Relaxed structures from a DFT study of SiCl4 adsorbed on Si-terminated tetragonal WSi2(112) precovered with 8.0 Cl per nm²

They can include metastable forms and reference structures, such as a clean host or a free molecule. Learned potentials proposed many of the starting structures, and made any amorphous part.

A slab (Cl14Si61W24), relaxed in rev-vdW-DF2 with the first 48 atoms held:
99
Lattice="12.8777 0 0 -3.2607 9.6582 0 0 0 30" pbc="T T F"
Si 3.079 3.092 6
Si 9.518 3.092 6
Si -0.154 6.311 6
Si 6.285 6.311 6
Si 3.051 9.531 6
Si 9.49 9.531 6
Si 5.51 2.3 6.67
Si 11.949 2.3 6.67
Si 2.276 5.519 6.67
Si 8.715 5.519 6.67
Si -0.957 8.739 6.67
Si 5.482 8.739 6.67
W 1.479 1.485 7.321
W 7.918 1.485 7.321
W 4.685 4.705 7.321
W 11.124 4.705 7.321
W 1.451 7.924 7.321
W 7.89 7.924 7.321
Si 3.887 0.671 7.973
Si 10.326 0.671 7.973
Si 0.654 3.89 7.973
Si 7.093 3.89 7.973
Si 3.86 7.109 7.973
Si 10.299 7.109 7.973
Si 3.085 3.098 8.643
Si 9.524 3.098 8.643
Si -0.148 6.317 8.643
Si 6.29 6.317 8.643
Si 3.057 9.537 8.643
Si 9.496 9.537 8.643
W 5.493 2.283 9.294
W 11.932 2.283 9.294
W 2.26 5.503 9.294
W 8.699 5.503 9.294
W -0.973 8.722 9.294
W 5.465 8.722 9.294
Si 1.462 1.468 9.946
Si 7.901 1.468 9.946
Si 4.668 4.688 9.946
Si 11.107 4.688 9.946
Si 1.435 7.907 9.946
Si 7.874 7.907 9.946
Si 3.893 0.676 10.616
Si 10.332 0.676 10.616
Si 0.66 3.896 10.616
Si 7.099 3.896 10.616
Si 3.866 7.115 10.616
Si 10.304 7.115 10.616
W 3.07 3.085 11.243
W -0.155 6.312 11.233
W 9.514 3.097 11.261
W 6.283 6.308 11.258
W 3.044 9.531 11.252
W 9.498 9.527 11.257
Si 11.911 2.312 11.903
Si 2.234 5.54 11.895
Si 8.71 5.473 11.918
Si -0.932 8.691 11.919
Si 5.484 8.754 11.878
Si 5.488 2.295 12.027
Si 11.124 4.708 12.526
Si 7.874 1.471 12.685
Si 1.47 7.926 12.681
Si 7.861 7.899 12.739
Si 1.434 1.46 12.762
Si 4.671 4.663 12.752
W 3.888 7.132 13.131
W 3.888 0.68 13.223
W 10.366 0.7 13.152
W 0.658 3.94 13.162
W 7.158 3.944 13.229
W 10.342 7.122 13.165
Si 3.046 3.072 13.833
Si 6.203 6.317 13.841
Si 3.056 9.476 13.852
Si 9.439 9.454 13.852
Si 9.211 2.707 14.283
Si -0.735 5.716 14.44
Si -0.599 2.137 14.518
Si 2.483 5.436 14.469
Si 8.578 5.852 14.523
Si 5.563 8.811 14.521
Si -1.016 8.854 14.52
Si 4.615 1.44 15.489
Cl 6.118 3.176 15.469
Cl 9.242 2.7 16.377
Cl -1.002 5.397 16.479
Cl 2.484 5.691 16.526
Cl -0.352 1.904 16.568
Cl 8.351 6.079 16.573
Cl 5.585 8.62 16.589
Cl -1.199 8.779 16.586
Cl 5.632 0.128 16.787
Cl 3.324 2.364 16.858
Cl 5.352 5.398 18.655
Cl 6.864 2.493 19.214
Si 6.559 4.371 19.935
Cl 8.348 5.33 20.109
Cl 5.67 4.264 21.762

A slab (Cl14Si61W24), relaxed in rev-vdW-DF2 with the first 48 atoms held:
99
Lattice="12.8777 0 0 -3.2607 9.6582 0 0 0 30" pbc="T T F"
Si 3.079 3.092 6
Si 9.518 3.092 6
Si -0.154 6.311 6
Si 6.285 6.311 6
Si 3.051 9.531 6
Si 9.49 9.531 6
Si 5.51 2.3 6.67
Si 11.949 2.3 6.67
Si 2.276 5.519 6.67
Si 8.715 5.519 6.67
Si -0.957 8.739 6.67
Si 5.482 8.739 6.67
W 1.479 1.485 7.321
W 7.918 1.485 7.321
W 4.685 4.705 7.321
W 11.124 4.705 7.321
W 1.451 7.924 7.321
W 7.89 7.924 7.321
Si 3.887 0.671 7.973
Si 10.326 0.671 7.973
Si 0.654 3.89 7.973
Si 7.093 3.89 7.973
Si 3.86 7.109 7.973
Si 10.299 7.109 7.973
Si 3.085 3.098 8.643
Si 9.524 3.098 8.643
Si -0.148 6.317 8.643
Si 6.29 6.317 8.643
Si 3.057 9.537 8.643
Si 9.496 9.537 8.643
W 5.493 2.283 9.294
W 11.932 2.283 9.294
W 2.26 5.503 9.294
W 8.699 5.503 9.294
W -0.973 8.722 9.294
W 5.465 8.722 9.294
Si 1.462 1.468 9.946
Si 7.901 1.468 9.946
Si 4.668 4.688 9.946
Si 11.107 4.688 9.946
Si 1.435 7.907 9.946
Si 7.874 7.907 9.946
Si 3.893 0.676 10.616
Si 10.332 0.676 10.616
Si 0.66 3.896 10.616
Si 7.099 3.896 10.616
Si 3.866 7.115 10.616
Si 10.304 7.115 10.616
W 3.07 3.085 11.243
W -0.156 6.312 11.234
W 9.513 3.095 11.256
W 6.284 6.308 11.258
W 3.044 9.532 11.253
W 9.497 9.526 11.258
Si 11.909 2.313 11.901
Si 2.234 5.541 11.896
Si 8.71 5.471 11.921
Si -0.933 8.69 11.921
Si 5.484 8.754 11.878
Si 5.487 2.295 12.027
Si 11.123 4.708 12.524
Si 7.876 1.473 12.68
Si 4.671 4.664 12.748
Si 1.471 7.926 12.681
Si 7.863 7.9 12.736
Si 1.433 1.46 12.762
W 3.89 7.13 13.13
W 3.889 0.679 13.224
W 10.366 0.7 13.154
W 0.657 3.941 13.16
W 7.158 3.943 13.23
W 10.34 7.12 13.17
Si 3.044 3.071 13.832
Si 6.207 6.318 13.838
Si 3.057 9.474 13.852
Si 9.438 9.454 13.856
Si 9.195 2.687 14.306
Si -0.735 5.714 14.442
Si -0.607 2.144 14.506
Si 2.491 5.43 14.471
Si 8.579 5.839 14.529
Si 5.575 8.797 14.521
Si -1.017 8.857 14.523
Si 4.614 1.446 15.491
Cl 6.1 3.197 15.467
Cl 9.206 2.625 16.398
Cl -1.001 5.399 16.482
Cl 2.512 5.687 16.527
Cl -0.343 1.94 16.553
Cl 8.328 6.008 16.586
Cl 5.588 8.597 16.587
Cl -1.201 8.784 16.59
Cl 5.649 0.182 16.815
Cl 3.297 2.368 16.84
Cl 8.588 8.678 18.915
Cl 1.188 1.319 19.823
Cl 10.817 2.041 19.849
Si 12.199 0.581 20.173
Cl 8.813 9.602 22.102

A slab (Cl14Si61W24), relaxed in rev-vdW-DF2 with the first 48 atoms held:
99
Lattice="12.8777 0 0 -3.2607 9.6582 0 0 0 30" pbc="T T F"
Si 3.079 3.092 6
Si 9.518 3.092 6
Si -0.154 6.311 6
Si 6.285 6.311 6
Si 3.051 9.531 6
Si 9.49 9.531 6
Si 5.51 2.3 6.67
Si 11.949 2.3 6.67
Si 2.276 5.519 6.67
Si 8.715 5.519 6.67
Si -0.957 8.739 6.67
Si 5.482 8.739 6.67
W 1.479 1.485 7.321
W 7.918 1.485 7.321
W 4.685 4.705 7.321
W 11.124 4.705 7.321
W 1.451 7.924 7.321
W 7.89 7.924 7.321
Si 3.887 0.671 7.973
Si 10.326 0.671 7.973
Si 0.654 3.89 7.973
Si 7.093 3.89 7.973
Si 3.86 7.109 7.973
Si 10.299 7.109 7.973
Si 3.085 3.098 8.643
Si 9.524 3.098 8.643
Si -0.148 6.317 8.643
Si 6.29 6.317 8.643
Si 3.057 9.537 8.643
Si 9.496 9.537 8.643
W 5.493 2.283 9.294
W 11.932 2.283 9.294
W 2.26 5.503 9.294
W 8.699 5.503 9.294
W -0.973 8.722 9.294
W 5.465 8.722 9.294
Si 1.462 1.468 9.946
Si 7.901 1.468 9.946
Si 4.668 4.688 9.946
Si 11.107 4.688 9.946
Si 1.435 7.907 9.946
Si 7.874 7.907 9.946
Si 3.893 0.676 10.616
Si 10.332 0.676 10.616
Si 0.66 3.896 10.616
Si 7.099 3.896 10.616
Si 3.866 7.115 10.616
Si 10.304 7.115 10.616
W 3.07 3.085 11.243
W -0.155 6.312 11.233
W 9.513 3.095 11.256
W 6.284 6.308 11.258
W 3.044 9.532 11.253
W 9.497 9.527 11.259
Si 11.908 2.313 11.905
Si 2.234 5.54 11.894
Si 8.711 5.471 11.92
Si -0.932 8.69 11.92
Si 5.484 8.754 11.879
Si 5.487 2.295 12.028
Si 11.124 4.708 12.523
Si 7.875 1.474 12.679
Si 4.671 4.664 12.747
Si 1.471 7.926 12.681
Si 7.863 7.9 12.738
Si 1.434 1.46 12.761
W 3.89 7.13 13.13
W 3.889 0.679 13.224
W 10.365 0.701 13.155
W 0.656 3.939 13.161
W 7.159 3.944 13.231
W 10.342 7.121 13.168
Si 3.044 3.071 13.832
Si 6.206 6.317 13.839
Si 3.057 9.474 13.852
Si 9.439 9.455 13.855
Si 9.191 2.685 14.31
Si -0.737 5.712 14.441
Si -0.603 2.139 14.518
Si 2.48 5.434 14.461
Si 8.58 5.846 14.528
Si 5.573 8.797 14.523
Si -1.014 8.854 14.521
Si 4.608 1.449 15.491
Cl 6.095 3.201 15.464
Cl 9.189 2.636 16.403
Cl -1.008 5.387 16.478
Cl 2.465 5.71 16.512
Cl -0.37 1.908 16.571
Cl 8.348 6.055 16.583
Cl 5.583 8.587 16.587
Cl -1.186 8.772 16.589
Cl 5.645 0.191 16.821
Cl 3.288 2.374 16.834
Cl 5.549 5.04 18.647
Cl 3.526 7.5 19.608
Cl 2.579 4.337 19.98
Si 4.166 5.612 20.028
Cl 5.008 5.578 21.88

A slab (Cl14Si61W24), relaxed in rev-vdW-DF2 with the first 48 atoms held:
99
Lattice="12.8777 0 0 -3.2607 9.6582 0 0 0 30" pbc="T T F"
Si 3.079 3.092 6
Si 9.518 3.092 6
Si -0.154 6.311 6
Si 6.285 6.311 6
Si 3.051 9.531 6
Si 9.49 9.531 6
Si 5.51 2.3 6.67
Si 11.949 2.3 6.67
Si 2.276 5.519 6.67
Si 8.715 5.519 6.67
Si -0.957 8.739 6.67
Si 5.482 8.739 6.67
W 1.479 1.485 7.321
W 7.918 1.485 7.321
W 4.685 4.705 7.321
W 11.124 4.705 7.321
W 1.451 7.924 7.321
W 7.89 7.924 7.321
Si 3.887 0.671 7.973
Si 10.326 0.671 7.973
Si 0.654 3.89 7.973
Si 7.093 3.89 7.973
Si 3.86 7.109 7.973
Si 10.299 7.109 7.973
Si 3.085 3.098 8.643
Si 9.524 3.098 8.643
Si -0.148 6.317 8.643
Si 6.29 6.317 8.643
Si 3.057 9.537 8.643
Si 9.496 9.537 8.643
W 5.493 2.283 9.294
W 11.932 2.283 9.294
W 2.26 5.503 9.294
W 8.699 5.503 9.294
W -0.973 8.722 9.294
W 5.465 8.722 9.294
Si 1.462 1.468 9.946
Si 7.901 1.468 9.946
Si 4.668 4.688 9.946
Si 11.107 4.688 9.946
Si 1.435 7.907 9.946
Si 7.874 7.907 9.946
Si 3.893 0.676 10.616
Si 10.332 0.676 10.616
Si 0.66 3.896 10.616
Si 7.099 3.896 10.616
Si 3.866 7.115 10.616
Si 10.304 7.115 10.616
W 3.07 3.085 11.242
W -0.155 6.312 11.234
W 9.514 3.096 11.259
W 6.283 6.308 11.258
W 3.044 9.532 11.253
W 9.497 9.526 11.257
Si 11.91 2.313 11.905
Si 2.234 5.54 11.895
Si 8.71 5.472 11.92
Si -0.933 8.69 11.917
Si 5.484 8.754 11.878
Si 5.488 2.296 12.027
Si 11.124 4.708 12.527
Si 7.875 1.473 12.682
Si 1.471 7.925 12.681
Si 7.862 7.9 12.737
Si 1.433 1.459 12.762
Si 4.67 4.663 12.75
W 3.889 7.131 13.13
W 3.889 0.679 13.222
W 10.365 0.7 13.153
W 0.658 3.939 13.162
W 7.157 3.944 13.23
W 10.341 7.122 13.167
Si 3.046 3.069 13.832
Si 6.205 6.318 13.838
Si 3.056 9.475 13.852
Si 9.437 9.454 13.852
Si 9.202 2.7 14.294
Si -0.729 5.719 14.438
Si -0.599 2.138 14.521
Si 2.494 5.429 14.469
Si 8.576 5.851 14.531
Si 5.565 8.807 14.521
Si -1.015 8.854 14.511
Si 4.609 1.443 15.491
Cl 6.103 3.188 15.469
Cl 9.223 2.675 16.387
Cl -0.984 5.412 16.479
Cl 2.531 5.682 16.526
Cl -0.359 1.905 16.572
Cl 8.33 6.062 16.585
Cl 5.579 8.61 16.587
Cl -1.214 8.793 16.574
Cl 5.63 0.174 16.82
Cl 3.29 2.37 16.835
Cl 0.871 7.267 19.399
Cl 10.442 7.031 19.637
Cl 2.313 0.323 20.012
Si -0.782 7.98 20.352
Cl -0.614 7.64 22.351

A slab (Cl14Si61W24), relaxed in rev-vdW-DF2 with the first 48 atoms held:
99
Lattice="12.8777 0 0 -3.2607 9.6582 0 0 0 30" pbc="T T F"
Si 3.079 3.092 6
Si 9.518 3.092 6
Si -0.154 6.311 6
Si 6.285 6.311 6
Si 3.051 9.531 6
Si 9.49 9.531 6
Si 5.51 2.3 6.67
Si 11.949 2.3 6.67
Si 2.276 5.519 6.67
Si 8.715 5.519 6.67
Si -0.957 8.739 6.67
Si 5.482 8.739 6.67
W 1.479 1.485 7.321
W 7.918 1.485 7.321
W 4.685 4.705 7.321
W 11.124 4.705 7.321
W 1.451 7.924 7.321
W 7.89 7.924 7.321
Si 3.887 0.671 7.973
Si 10.326 0.671 7.973
Si 0.654 3.89 7.973
Si 7.093 3.89 7.973
Si 3.86 7.109 7.973
Si 10.299 7.109 7.973
Si 3.085 3.098 8.643
Si 9.524 3.098 8.643
Si -0.148 6.317 8.643
Si 6.29 6.317 8.643
Si 3.057 9.537 8.643
Si 9.496 9.537 8.643
W 5.493 2.283 9.294
W 11.932 2.283 9.294
W 2.26 5.503 9.294
W 8.699 5.503 9.294
W -0.973 8.722 9.294
W 5.465 8.722 9.294
Si 1.462 1.468 9.946
Si 7.901 1.468 9.946
Si 4.668 4.688 9.946
Si 11.107 4.688 9.946
Si 1.435 7.907 9.946
Si 7.874 7.907 9.946
Si 3.893 0.676 10.616
Si 10.332 0.676 10.616
Si 0.66 3.896 10.616
Si 7.099 3.896 10.616
Si 3.866 7.115 10.616
Si 10.304 7.115 10.616
W 3.07 3.085 11.243
W -0.156 6.312 11.234
W 9.513 3.096 11.257
W 6.284 6.308 11.258
W 3.044 9.532 11.253
W 9.497 9.526 11.257
Si 11.909 2.313 11.902
Si 2.234 5.541 11.896
Si 8.71 5.471 11.921
Si -0.932 8.69 11.918
Si 5.484 8.754 11.878
Si 5.488 2.296 12.028
Si 11.124 4.708 12.524
Si 7.875 1.473 12.681
Si 4.671 4.664 12.748
Si 1.471 7.925 12.681
Si 7.863 7.9 12.736
Si 1.433 1.459 12.763
W 3.889 7.131 13.131
W 3.889 0.679 13.222
W 10.366 0.701 13.153
W 0.657 3.94 13.161
W 7.157 3.944 13.231
W 10.341 7.121 13.168
Si 3.044 3.07 13.832
Si 6.206 6.318 13.839
Si 3.057 9.475 13.852
Si 9.439 9.454 13.854
Si 9.197 2.692 14.302
Si -0.734 5.714 14.441
Si -0.607 2.14 14.511
Si 2.491 5.43 14.472
Si 8.577 5.85 14.532
Si 5.574 8.8 14.522
Si -1.011 8.851 14.512
Si 4.608 1.443 15.492
Cl 6.096 3.194 15.469
Cl 9.206 2.654 16.395
Cl -0.997 5.394 16.481
Cl 2.515 5.681 16.53
Cl -0.369 1.911 16.559
Cl 8.337 6.059 16.587
Cl 5.593 8.605 16.589
Cl -1.181 8.766 16.576
Cl 5.645 0.177 16.816
Cl 3.288 2.357 16.843
Cl 9.259 9.042 19.327
Cl 0.892 2.42 19.881
Cl -0.383 9.418 20.014
Si 1.003 0.453 20.402
Cl 0.603 0.256 22.387
